Formula	Space group	System	Functional	Remark	Result
MoCp2Cl2 adsorbed on Mo(110) precovered with 11.4 H per nm²	-	in-plane cell area 1.75 nm²	rev-vdW-DF2	this method missed its lab check on clean surfaces; an adsorbed state may be short-lived	adsorption energy (negative if bound) -2.32 eV
clean InAs(001)(2×4)-β2	-	reaction Sb(CH3)3(g) → Sb(CH3)2* + CH3* (dissociative adsorption) at the two atoms of one dimer (bare As and bare As), first-layer dimer, supercell area 2.96 nm²	r2SCAN+rVV10	this method missed its lab check on barriers; a higher saddle may lie on the way; the adsorbed state is at another site; the saddle covers only part of the step	activation barrier (from the adsorbed state) 2.59 eV
In and Gd co-doped wurtzite AlN (4.17% and 4.17% of cation sites, respectively)	-	unstressed, one Al44In2Gd2N48 SQS, uniform polarity inversion across the flat-layer hexagonal state	r2SCAN	not checked against measurements	switching barrier 258.3 meV per formula unit; energy of the reversed state relative to the start, with the dopants left in place 2.0 meV per formula unit; spontaneous polarization (half the charge switched along c) 129.7 μC/cm²
ferroelectric orthorhombic HfO2	-	Ta-Sc pair (Ta_{Hf}–Sc_{Hf}), charge -1, spin 1/2, about C1 symmetry, nucleus: O with 1 Ta at 2.13 Å and 3 Hf at 2.13 to 2.24 Å, 2.13 Å from the atom with the most spin	r2SCAN on HSE06 geometries	the electron may be partly the host's own; in a test radical the isotropic part was over 25% off the all-electron value	isotropic ¹⁷O hyperfine coupling a -2.88 MHz; axial ¹⁷O hyperfine coupling b (A∥ = a + 2b) -3.40 MHz
wurtzite GaN	-	Si-Mn pair (Si_{Ga}–Mn_{Ga}), charge +1, spin 2, about Cs symmetry, nucleus: Mn with 4 N at 1.94 to 2.09 Å, part of the defect and with the most spin	r2SCAN on HSE06 geometries	not checked against measurements	quadrupole coupling eQVzz/h of ⁵⁵Mn 42.9 MHz
P42/nmc tetragonal polymorph of ZrO2 with 3.12% of the anion sites substituted by N and 3.12% by F	-	Zr32O60N2F2 cell at its equilibrium lattice parameters	HSE06 on r2SCAN+rVV10 geometries	not checked against measurements	calculated band gap (counting any defect levels) 5.12 eV
F at the Σ17 [001] (530) STGB in W (bcc)	-	sitting substitutionally on W positions, solute excess counted as 3.42 solute atoms per nm²	PBEsol + Landauer transport	the same calculation in r2SCAN missed its lab check on pure metals' clean boundaries; the solute changed the boundary's structure; may not be converged	specific resistance added to the clean boundary's -0.1 fΩ m²; specific resistance 1.30 fΩ m²; mean electron reflection probability 54.5 %; Landauer conductance per area 0.4189 ×10¹⁵ S/m²
amorphous indium gallium oxide with an atomic In:Ga ratio of 1:2	-	Ga atom (bonded to 4 O at 1.85 to 1.86 Å), pristine structure from quench run 8	HSE06 on r2SCAN geometries	such values missed their lab check; a learned potential made the glass	quadrupole coupling C_Q of ⁷¹Ga -7.4 MHz
(10-14) MnCl2	-	reaction Mn* + 2 Cl* + H2O(g) → Mn vacancy + MnCl(OH)(g) + HCl(g) at a top Mn atom (originally bonded to 5 Cl), surface area of 1.58 nm² per cell	RPBE//r2SCAN+rVV10	r2SCAN+rVV10 missed its lab check on which materials etch	overall reaction energy per atom removed 1.89 eV
MgO	Fm-3m	Ga on Mg's site, charge 0, spin 1/2, about Oh symmetry, nucleus: Mg with 6 O at 2.10 to 2.11 Å, 2.99 Å from the atom with the most spin, mean of 12 alike	HSE06	this charge is never the stable one; the isotropic part lacks core polarization	principal ²⁵Mg hyperfine value (smallest in size) -0.75 MHz; principal ²⁵Mg hyperfine value (middle in size) -0.80 MHz; principal ²⁵Mg hyperfine value (largest in size) -1.04 MHz
aqueous oxidation of the Ge-Si bond of Ge(OH)2-Si on an edge of a ten-atom cage cut from silicon and capped with H, as on a (100) face, with Si elsewhere (a cluster model of SiGe) by H2O2	-	stepwise oxidative pathway, 1 M etchant, 3 added explicit waters	ωB97M-V/C-PCM//B3LYP-D4	this method missed its lab check; ωB97M-V's barriers for Ge and SiGe are far above those from measured etch rates	Gibbs energy barrier at 25 °C (largest rise from the reactants or any minimum reached first) 79.4 kJ/mol; log10 of the Eyring rate per bond in s⁻¹ (25 °C, 1 mol/L of etchant) -1.1
amorphous indium gallium oxide with an atomic In:Ga ratio of 2:1	-	In atom (bonded to 5 O; to 6 O without the defect; 2.11 Å from the defect) at an O vacancy (charge 0; the missing O was bonded to 2 In and 2 Ga; nearest metals In at 1.7 Å, Ga at 1.7 Å, In at 2.1 Å, Ga at 2.9 Å and Ga at 3.6 Å)	r2SCAN	such values missed their lab check, which had only other elements; a learned potential made the glass; includes a lasting rearrangement of the glass	quadrupole coupling C_Q of ¹¹⁵In 251 MHz; field-gradient asymmetry η 0.40